First-principles data

## orthorhombic LaTiO3 [Pnma], Ni substituting for Ti, 1 in 8
r2SCAN+rVV10 results
remark: doubtful: the cell isn't fully relaxed
N(E) within ~0.4 eV of E_F: 0.291 states/eV per atom
spin polarization ratio near the Fermi energy: 63.72 %
net μ_spin per cell: 7.97 Bohr magnetons
maximum local spin moment: 1.663 Bohr magnetons

## Al6 Ru5 [C2/m, #12], neutral ruthenium monovacancy (site 3 of 3), simulation box of 33 atoms
r2SCAN+D3(BJ)-ATM results
N(E) within ~0.4 eV of E_F: 0.555 states/eV per atom

## SrLaAs2O8 [I-4], Pb substituting for As (site 1 of 2), 1 in 4
OFR2 results
N(E) within ~0.4 eV of E_F: 0.847 states/eV per atom

## Hf1 N4 Ti4 [I4/m, #87]
r2SCAN+SOC results
N(E) within ~0.4 eV of E_F: 0.449 states/eV per atom

## Rh4 Ta1 [I4/mmm, #139]
HISS results
N(E) within ~0.4 eV of E_F: 0.642 states/eV per atom

## In2 La1 Mg1 Pd4 [R-3m, #166], magnesium-site lead, 1 of 4 replaced
DFT (PBEsol) results
N(E) within ~0.4 eV of E_F: 0.507 states/eV per atom

## Hf4 Ir1 Zn3 [Pmmm, #47], neutral nitrogen in an interstitial position, simulation box of 32 atoms
optB88-vdW results
N(E) within ~0.4 eV of E_F: 0.527 states/eV per atom

## Ba1 O6 Os1 Sn1 [C2, #5]
DFT (LDA) results
N(E) within ~0.4 eV of E_F: 0.666 states/eV per atom

## Au1 Mg1 Zn2 [I4/mmm, #139], zinc-site aluminum, 1 of 16 replaced
DFT (PBEsol) results
N(E) within ~0.4 eV of E_F: 0.255 states/eV per atom

## Ta2Nb3Ru5 [P2/m], Pb substituting for Ta, 1 in 6
TM results
N(E) within ~0.4 eV of E_F: 0.614 states/eV per atom

## Ag1 In2 Nb1 [P4/mmm, #123], silver-site copper, 1 of 8 replaced
HISS results
N(E) within ~0.4 eV of E_F: 0.207 states/eV per atom

## C5 Hf2 Mo1 Ti2 [R-3m, #166], hafnium-site zirconium, 1 of 8 replaced
hybrid DFT (HSE06) results
N(E) within ~0.4 eV of E_F: 0.172 states/eV per atom

## Al5 Fe1 Hf1 [P4/mmm, #123]
HSEsol results
N(E) within ~0.4 eV of E_F: 0.289 states/eV per atom

## Hf2 Ni9 Pd1 [P4/mmm, #123], neutral nickel monovacancy (site 3 of 4), simulation box of 48 atoms
r2SCAN+rVV10 results
N(E) within ~0.4 eV of E_F: 0.777 states/eV per atom
spin polarization ratio near the Fermi energy: -47.18 %
net μ_spin per cell: 8.917 Bohr magnetons
maximum local spin moment: 0.785 Bohr magnetons

## Al3 Co3 Cu1 [R3m, #160], aluminum-site mercury (next to 6 Al and 6 Co), Hg doping level: 8.33%
optPBE-vdW results
N(E) within ~0.4 eV of E_F: 0.768 states/eV per atom
spin polarization ratio near the Fermi energy: -38.10 %
maximum local spin moment: 1.653 Bohr magnetons

## MoP [P3m1], Br substituting for P, 1 in 18
hybrid DFT (HSE06) results
N(E) within ~0.4 eV of E_F: 0.292 states/eV per atom

## Al2 As1 Ga1 N2 [P3m1, #156]
hybrid DFT (HSE06) results
N(E) within ~0.4 eV of E_F: 0.077 states/eV per atom

## LaRhGa6 [P4/mmm], neutral Rh vacancy, 32-atom cell
rev-vdW-DF2 results
N(E) within ~0.4 eV of E_F: 0.336 states/eV per atom

## Au1 C2 Si1 V4 [P-6m2, #187], neutral vanadium-on-gold antisite defect, simulation box of 32 atoms
DFT (r2SCAN) results
N(E) within ~0.4 eV of E_F: 0.674 states/eV per atom

## Ce4 Rh12 Si1 [Im-3m, #229], neutral cerium monovacancy, simulation box of 34 atoms
hybrid DFT (HSE06) results
N(E) within ~0.4 eV of E_F: 0.721 states/eV per atom

## Mo12 Pb1 Sn3 [Fm-3, #202]
DFT (r2SCAN) results
N(E) within ~0.4 eV of E_F: 0.565 states/eV per atom
mixing enthalpy with respect to Pm-3n Mo3Sn and Pm-3n Mo3Pb: -0.390 meV/atom

## Ba2 O6 Sn1 Y1 [Fm-3m, #225], oxygen-site carbon, C doping level: 16.7%
AM05 results
N(E) within ~0.4 eV of E_F: 0.452 states/eV per atom

## Co2 Ni1 Pd2 Si10 [Immm, #71]
WC results
N(E) within ~0.4 eV of E_F: 0.216 states/eV per atom

## Ta4AlSi [P4/mcc]
DFT (LDA) results
N(E) within ~0.4 eV of E_F: 0.611 states/eV per atom